γ-Ni31Si12 was studied in r²SCAN, where its reflectance (450 nm) equals 47 %, its reflectance (550 nm) equals 55 %, its reflectance (633 nm) equals 58 % and its reflectance (650 nm) equals 59 %. Within r²SCAN, Ba5SrMg6 [Immm] is found to have a reflectance (450 nm) of 52 %, a reflectance (550 nm) of 56 %, a reflectance (633 nm) of 50 % and a reflectance (650 nm) of 49 %. Within r²SCAN, Zr2NbAl [P4/mmm] is found to have a reflectance (450 nm) of 60 %, a reflectance (550 nm) of 52 %, a reflectance (633 nm) of 52 % and a reflectance (650 nm) of 53 %. Y2CuAg [P4/mmm] was studied in r²SCAN, where its reflectance (450 nm) equals 34 %, its reflectance (550 nm) equals 39 %, its reflectance (633 nm) equals 48 % and its reflectance (650 nm) equals 53 %. Within r²SCAN, BaZnPb [P6_3/mmc] is found to have a reflectance (450 nm) of 45 %, a reflectance (550 nm) of 40 %, a reflectance (633 nm) of 51 % and a reflectance (650 nm) of 53 %. Sr2Ag3Al4Si [P-4m2] was studied in r²SCAN, where its reflectance (450 nm) equals 50 %, its reflectance (550 nm) equals 57 %, its reflectance (633 nm) equals 58 % and its reflectance (650 nm) equals 57 %. TiTa6Mo2 [C2/m] was studied in r²SCAN, where its reflectance (450 nm) equals 51 %, its reflectance (550 nm) equals 50 %, its reflectance (633 nm) equals 54 % and its reflectance (650 nm) equals 56 %. Within r²SCAN, MnFeGe [P-62m] is found to have a reflectance (450 nm) of 52 %, a reflectance (550 nm) of 57 %, a reflectance (633 nm) of 57 % and a reflectance (650 nm) of 57 %. Within r²SCAN, CaNiRuGe2 [I-4m2] is found to have a reflectance (450 nm) of 41 %, a reflectance (550 nm) of 44 %, a reflectance (633 nm) of 47 % and a reflectance (650 nm) of 48 %. Within r²SCAN, Pa2NiSi3 [Pmm2] is found to have a reflectance (450 nm) of 47 %, a reflectance (550 nm) of 49 %, a reflectance (633 nm) of 52 % and a reflectance (650 nm) of 52 %. Within r²SCAN, Mn2RhZn [F-43m] is found to have a reflectance (450 nm) of 54 %, a reflectance (550 nm) of 53 %, a reflectance (633 nm) of 53 % and a reflectance (650 nm) of 53 %. Within r²SCAN, Ba2IrAu [P2_1/m] is found to have a reflectance (450 nm) of 42 %, a reflectance (550 nm) of 40 %, a reflectance (633 nm) of 40 % and a reflectance (650 nm) of 40 %. HfZnIn2 [P4/mmm] was studied in r²SCAN, where its reflectance (450 nm) equals 61 %, its reflectance (550 nm) equals 59 %, its reflectance (633 nm) equals 57 % and its reflectance (650 nm) equals 57 %. Nb3Zn3C [Fd-3m] was studied in r²SCAN, where its reflectance (450 nm) equals 46 %, its reflectance (550 nm) equals 52 %, its reflectance (633 nm) equals 53 % and its reflectance (650 nm) equals 53 %. VSiTe [P4/nmm] was studied in r²SCAN+rVV10, where its reflectance (450 nm) equals 42 %, its reflectance (550 nm) equals 44 %, its reflectance (633 nm) equals 45 % and its reflectance (650 nm) equals 46 %. Within r²SCAN, TmIrGe [Pnma] is found to have a reflectance (450 nm) of 42 %, a reflectance (550 nm) of 42 %, a reflectance (633 nm) of 43 % and a reflectance (650 nm) of 44 %.